Task: estimate the DFT-r2SCAN result for Al1 Hf2 O3 [Cmcm, no. 63].
Answer: formation energy -2.89 eV atom⁻¹

Q: What does DFT-r2SCAN give for Ge1 Ta4 [P4/nbm, no. 125]?
A: The calculated bandgap energy is 0.00 eV.

Q: What does DFT-r2SCAN give for Ge1 S2 Se1 [R3̄, no. 148]?
A: The magnetic moment is 0.00 μB per atom.

Q: What does DFT-HSE06 give for Al1 B1 O3 [Pbcn, no. 60]?
A: The calculated bandgap energy is 8.01 eV.